Simulation summary

formula, case, functional, "change in the vacuum level from the unmodified surface, with potentials aligned deep in the slab [eV]"
"structurally rearranged, initially clean (001) face of monoclinic ZrO2 with 0.9 oxygen atoms per square nanometer each replaced by 2 Br", surface unit cell of 1.07 nm², HSE06//r2SCAN+rVV10, 0.33